DFT results

Task: estimate the GGA-PBEsol result for a zinc-for-copper substitution (ZnCu) in tetragonal CaMg$_2$Cu$_2$ (space group I4/mmm) (1 in 10).
Answer: substitution energy -0.22 eV

Q: What does rMS-RPBEl give for Bi substituting for Zr in Ba2ZrTiO6 (space group P4mm) (1 in 4) (remark: doubtful: it includes the strain energy of another functional's geometry)?
A: The substitution energy is 8.43 eV.

Task: estimate the GGA-PBEsol result for a nitrogen-for-sulfur substitution (NS) in rhombohedral ordered Hg$_{0.5}$Cd$_{0.5}$S$_{0.5}$Te$_{0.5}$ (space group R3m) (1 in 7).
Answer: substitution energy 3.17 eV

Task: estimate the PET-OMat-S (machine-learned potential) result for a lithium-for-palladium substitution (LiPd) in tetragonal Y$_2$Pd$_2$In (space group P4/mbm) (1 in 12).
Answer: substitution energy 1.54 eV

Task: estimate the GGA-PBEsol result for a titanium-for-tantalum substitution (TiTa) in tetragonal TaMo$_3$ (space group P4/nmm) (1 in 8).
Answer: substitution energy -0.17 eV

Q: What does PET-OMAD-S (machine-learned potential) give for a strontium-for-barium substitution (SrBa) in monoclinic BaMgAg$_2$In$_2$ (space group C2/m) (1 in 4)?
A: The substitution energy is 0.09 eV.

Q: What does HSE give for a gold-for-copper substitution (AuCu) (next to 3 In and 6 Y) in trigonal YCuIn (space group P31m) (1 in 9)?
A: The substitution energy is -1.16 eV.

Task: estimate the r²SCAN result for an antimony-for-carbon substitution (SbC) in monoclinic AcCN$_2$F (space group P2$_1$/m) (1 in 6).
Answer: substitution energy 5.01 eV